1. gaseous WH2F3, name: trifluorodihydridotungsten: G0W0@ωB97X-D3(BJ)//ωB97X-D3(BJ) (remark: not checked against measurements) ionization energy of occupied level 1, counted from the highest, degenerate levels grouped 8.8 eV, ionization energy of occupied level 2, counted from the highest, degenerate levels grouped 12.2 eV, ionization energy of occupied level 3, counted from the highest, degenerate levels grouped 13.7 eV, ionization energy of occupied level 4, counted from the highest, degenerate levels grouped 15.1 eV, ionization energy of occupied level 5, counted from the highest, degenerate levels grouped 15.2 eV, ionization energy of occupied level 6, counted from the highest, degenerate levels grouped 15.6 eV
2. WO2(C2H5)Cl(ads) → WO2Cl(ads) + C2H5(ads) on W(110): RPBE//rev-vdW-DF2 (remark: this method puts whole depositions too far uphill) ΔE_rxn (species adsorbed separately) -0.19 eV
3. threefold-coordinated Si with three N neighbours and one dangling bond, near the interface of SiO2 on Si3N4, 2.0 Å into the amorphous Si3N4 from interface 1, total charge +1, reaction: Si-H → bare Si + H on a nearby anion: r2SCAN + harmonic transition-state theory (remark: one path at one site in one model; only H's modes are counted; no tunnelling; not checked against measurements) kH/kD for the reverse reaction at 125 °C 4.2, kH/kD for the reverse reaction at 400 °C 2.4
4. hydroxylated wurtzite ZnO(10-10), with 3.0 terminal OH, 3.0 bridging OH and 3.0 H2O per nm², etch step *Zn + *OH + HI(g) → *Zn-I + H2O(g) (HI turning OH into H2O), 1.34 nm² cell: rev-vdW-DF2//r2SCAN+rVV10 (remark: not checked against measurements; no saddle was found; the barrier from the intact adsorbed state is unknown) overall energy barrier (largest increase from any state to a subsequent one, including desorption) 0.03 eV